Computed values

## Ge3SSeTe (Cm)
HLE17 results
calculated band gap: 0.90 eV

## Na2TiO3 (C2/c)
SevenNet-l3i5 (machine-learned potential) results
volume: 13.7 Å³ per atom

## Be2SnZn2Se5 (Imm2)
PET-OMat-S+D3(BJ) (machine-learned potential) results
energy of formation: -0.56 eV per atom

## CaCo2Si2 (I4/mmm)
HSEsol results
density of states within about 0.2 eV of the Fermi level: 0.218 states/eV per atom

## MoCoRh5In (Pmmm)
DFT (r2SCAN) results
density: 11.37 g/cm³
mean distance to the nearest neighbour: 2.674 Å
lattice constant a: 3.735 Å
lattice constant b: 5.500 Å
lattice constant c: 5.575 Å
mean distance from the In site to its 12 nearest neighbours: 2.762 Å

## BaSn2N2 (R-3m)
SevenNet-l3i5+D3(BJ) (machine-learned potential) results
shear modulus (Hill average): 16.83 GPa
Young's modulus (Hill average): 46.62 GPa
elastic constant C11: 105.9 GPa
elastic constant C12: 43.01 GPa
elastic constant C13: 44.93 GPa
elastic constant C33: 132.3 GPa

## MnPtO4 (P-1)
hybrid DFT (HSE06) results
largest spin moment on one atom: 2.858 μB

## Ag2Al2Se3Te (C2), (001) plane strained biaxially by -3%
DFT (r2SCAN) results
volume: 25.3 Å³ per atom

## RbKMgH4 (I4mm)
SCAN+rVV10 results
mean electron mass: 0.47 electron masses

## ordered In0.5Ga0.5Sn (P4/mmm)
HISS results
density of states within about 0.2 eV of the Fermi level: 0.395 states/eV per atom
mean Fermi velocity: 13.29 10⁵ m/s

## Mo4InGeC2 (P-6m2)
DFT (LDA) results
calculated band gap: 0.00 eV

## MnNiSi4 (P4/mmm)
optB86b-vdW results
remark: without LO-TO splitting
top optical phonon: 494 cm⁻¹